First-principles data

When In2SbAs (P-4m2) is calculated with r2SCAN+D3(BJ) (remark: doubtful: it includes the strain energy of another functional's geometry), the ΔE_mix vs. F-43m InSb and F-43m InAs is 24.34 meV atom⁻¹.